Computed values

A C atom (bonded to O and Cr, and to 3 Ru of the surface; one of 3 alike) of intact adsorbed Cr(CO)6 on adsorbate-free Ru (0001) facet (coverage 0.99 per nm²) was studied in PBEsol ΔSCF on r²SCAN+rVV10 geometries (remark: not checked against measurements; at best metastable, as a reacted form is lower), where its core-level C 1s binding-energy shift (relative to C bonded to O and Cr in gaseous Cr(CO)6, after adding the adsorbate-free surface's work function) equals -2.93 eV. Within r²SCAN ΔSCF on r²SCAN+rVV10 geometries, a C atom (in a molecule with no bond to the surface; bonded to 2 C and 2 Co) of intact adsorbed dicobalt hexacarbonyl tert-butylacetylene on hydroxylated α-Al2O3(0001), with 15.3 bridging OH per nm² (coverage 0.73 per nm²) (remark: not checked against measurements) is found to have a core-level C 1s binding-energy shift (relative to C bonded to 2 C and 2 Co in gaseous CCTBA) of -0.91 eV, an initial-state part of the C 1s shift (relative to C bonded to 2 C and 2 Co in gaseous CCTBA) of -0.24 eV and a final-state (screening) part of the C 1s shift (relative to C bonded to 2 C and 2 Co in gaseous CCTBA) of -0.67 eV. Within PBEsol ΔSCF on r²SCAN+rVV10 geometries, a C atom (bonded to H and 2 C, and to Ge of the surface; one of 2 alike) of intact adsorbed benzene on clean Ge(100)-p(2×2) with buckled dimers (coverage 0.78 per nm²) (remark: not checked against measurements) is found to have a core-level C 1s binding-energy shift (relative to C bonded to H and 2 C in gaseous C6H6) of -1.32 eV. Within HSE06 ΔSCF, a C atom (bonded to 3 Si at 1.78 to 1.79 Å; 1.9 Å from the defect's centre; 6.4 Å into the 4H-SiC from the interface at the Si face (0001) of 4H-SiC) at a Si vacancy (charge -2; 5.8 Å into the 4H-SiC from the interface at the Si face (0001) of 4H-SiC) in a stack of SiO2 on polar 4H-SiC surfaces (remark: atoms' shifts narrowly missed their lab check; one small model of the interface) is found to have a core-level C 1s binding-energy shift (relative to the mean line inside the 4H-SiC without the defect) of -2.70 eV. Within HSE06 ΔSCF on r²SCAN+rVV10 geometries, a C atom (in C2H5Zn; bonded to 2 H, C and Zn) of the adsorbed product of the step O-H* + ZnEt2 → O-ZnEt* + C2H6 on hydroxylated hexagonal La2O3(0001), with 10.0 OH per nm² (coverage 0.83 per nm²) (remark: not checked against measurements; one of several forms of this termination; the surface is metastable, as it has a lower form; the product may have lower forms; a little less sure, as it converged slowly) is found to have a core-level C 1s binding-energy shift (relative to C bonded to 2 H, C and Zn in gaseous ZnEt2) of -1.98 eV. Within RPBE ΔSCF on r²SCAN+rVV10 geometries, a C atom (in C12H9Co2O6; bonded to 3 H and C; one of 3 alike) of reacted dicobalt hexacarbonyl tert-butylacetylene (split into C12H9Co2O6 (on Pt) and H (on Pt)) on adsorbate-free Pt (111) facet (coverage 0.94 per nm²) (remark: not checked against measurements; other products may be lower; a charge-transfer final state, so the main line may lie higher) is found to have a core-level C 1s binding-energy shift (relative to C bonded to 3 H and C in gaseous CCTBA, after adding the adsorbate-free surface's work function) of -1.11 eV. A C atom (in C2H6N; bonded to 3 H and N; one of 2 alike) of reacted Ti(NMe2)4 (split into C6H18N3Ti (on O and Zn) and C2H6N (on Ga)) on bare a-InGaZnO4 (coverage 0.86 per nm²) was studied in PBEsol ΔSCF on r²SCAN+rVV10 geometries (remark: not checked against measurements; one small patch, and a learned potential made the glass; other products may be lower), where its core-level C 1s binding-energy shift (relative to C bonded to 3 H and N in gaseous Ti(NMe2)4, a mean over 8 such atoms) equals 0.14 eV. Within r²SCAN ΔSCF on r²SCAN+rVV10 geometries, a C atom (bonded to H and 2 C; C-C 1.38 to 1.43 Å) of intact adsorbed Ru(EtCp)2 on bare Si0.5Ge0.5(100), with buckled dimers (p(2×2)) (coverage 0.82 per nm²) (remark: not checked against measurements; one random arrangement of the alloy; partly dissociated, with a bond stretched by over 18%; less sure, as electrons probably drifted into a level that the hole pulls down) is found to have a core-level C 1s binding-energy shift (relative to C bonded to H, 2 C and Ru in gaseous Ru(EtCp)2, 1.43, 1.43 and 2.18 Å from its heavy neighbours) of -0.79 eV and a final-state (screening) part of the C 1s shift (relative to C bonded to H, 2 C and Ru in gaseous Ru(EtCp)2, 1.43, 1.43 and 2.18 Å from its heavy neighbours) of -1.87 eV. Within PBEsol ΔSCF on r²SCAN+rVV10 geometries, a C atom (bonded to H and 2 C, and to Co of the surface; C-C 1.42 to 1.44 Å, C-surface Co 2.04 Å; one of 3 alike) of intact adsorbed aniline on bare Co(0001) (coverage 1.19 per nm²) (remark: not checked against measurements) is found to have a core-level C 1s binding-energy shift (relative to C bonded to H and 2 C in gaseous aniline, a mean over 3 such atoms, after adding the adsorbate-free surface's work function) of -0.22 eV. Within PBEsol ΔSCF on r²SCAN+rVV10 geometries, a C atom (in C7H9Mn; bonded to H, 2 C and Mn; one of 4 alike) of the adsorbed product of the step O-H* + Mn(EtCp)2 → O-Mn(EtCp)* + EtCpH on α-cristobalite SiO2(101) with 4.9 single silanols per nm² (coverage 0.61 per nm²) (remark: not checked against measurements; the free molecule's spin state is unsure; the product may have lower forms) is found to have a core-level C 1s binding-energy shift (relative to C bonded to 4 H in gaseous CH4) of -1.31 eV. Within r²SCAN ΔSCF on r²SCAN+rVV10 geometries, a C atom (bonded to H and 2 C; one of 3 alike) of intact adsorbed pyridine on hydroxylated monoclinic ZrO2(-111), with 4.5 bridging OH per nm² (coverage 0.75 per nm²) (remark: not checked against measurements) is found to have a core-level C 1s binding-energy shift (relative to C bonded to H and 2 C in gaseous pyridine, a mean over 3 such atoms) of -0.45 eV, an initial-state part of the C 1s shift (relative to C bonded to H and 2 C in gaseous pyridine, a mean over 3 such atoms) of 0.64 eV and a final-state (screening) part of the C 1s shift (relative to C bonded to H and 2 C in gaseous pyridine, a mean over 3 such atoms) of -1.09 eV. Within HSE06 ΔSCF on r²SCAN+rVV10 geometries, a C atom (in a molecule with no bond to the surface; bonded to 3 H and N; one of 8 alike) of intact adsorbed Zr(NMe2)4 on β-Si3N4(0001) (6.0 NH2/nm², 6.0 NH/nm²) (coverage 0.67 per nm²) (remark: not checked against measurements) is found to have a core-level C 1s binding-energy shift (relative to C bonded to 3 H and N in gaseous Zr(NMe2)4, a mean over 8 such atoms) of -1.00 eV. A C atom (bonded to H and 2 C; one of 4 alike) of intact adsorbed benzotriazole on adsorbate-free cubic-phase TaN(100) with structural distortion (coverage 0.65 per nm²) was studied in PBEsol ΔSCF on r²SCAN+rVV10 geometries (remark: not checked against measurements; the thin slab distorts; the surface is metastable, as it has a lower form; the slab is probably too thin, so it may be 0.4 eV off), where its core-level C 1s binding-energy shift (relative to C bonded to H and 2 C in gaseous benzotriazole, a mean over 4 such atoms, after adding the adsorbate-free surface's work function) equals -2.32 eV. A C atom (in C8H24N4Ta; bonded to 3 H and N; one of 8 alike) of the adsorbed product of the step O-H* + Ta(NMe2)5 → O-Ta(NMe2)4* + HNMe2 on hydroxylated monoclinic HfO2(-111), with 2.3 terminal OH, 2.3 bridging OH and 2.3 H2O per nm² (coverage 0.76 per nm²) was studied in PBEsol ΔSCF on r²SCAN+rVV10 geometries (remark: not checked against measurements; the product may have lower forms), where its core-level C 1s binding-energy shift (relative to C bonded to 3 H and N in gaseous Ta(NMe2)5) equals -0.68 eV. Carbon on the phosphorus site adjacent to carbon on the phosphorus site in zinc-blende indium monophosphide (F-43m, cubic) (charge +2, atom: C with 1 C at 1.26 Å and 3 In at 2.35 to 2.53 Å, part of the defect) was studied in HSE06 ΔSCF on r²SCAN geometries (remark: such values missed their lab check; one k-point can split like atoms by about 0.3 eV), where its core-level C 1s binding-energy shift (relative to C on P's site at charge -1) equals 2.02 eV. Within PBEsol ΔSCF on r²SCAN+rVV10 geometries, a C atom (in C5H13O2Si; bonded to 3 H and C) of reacted Si(nPr)(OMe)3 (split into C5H13O2Si (on W) and CH3O (on W)) on adsorbate-free W (110) facet (coverage 0.67 per nm²) (remark: not checked against measurements; other products may be lower; the hole is probably overscreened in this small cell; a charge-transfer final state, so the main line may lie higher) is found to have a core-level C 1s binding-energy shift (relative to C bonded to 3 H and C in gaseous Si(nPr)(OMe)3, after adding the adsorbate-free surface's work function) of -0.14 eV.